Simulation summary

compound; system; method; remark; result
adsorbate-free Ni(111) surface; ordered monolayer of the amine C18H39N (R-NH2 → RNH2*, R = octadecyl), molecules packed at 4.81 per nm², 1 to a cell; optB88-vdW on rev-vdW-DF2 geometries; not checked against measurements; per-molecule reaction energy ΔEr (from the uncoated surface and gaseous reactant, ΔEr < 0 favorable) -2.88 eV
adsorbate-free Pt(111) surface; ordered monolayer of the phosphonic acid C18H39O3P (R-PO(OH)2 → RPO3* + H2, R = octadecyl), molecules packed at 5 per nm², 1 to a cell; r²SCAN+rVV10 on rev-vdW-DF2 geometries; not checked against measurements; "per-molecule reaction energy ΔEr (from the uncoated surface and gaseous reactant, ΔEr < 0 favorable) -1.44 eV; φ (uncoated substrate) 5.84 eV"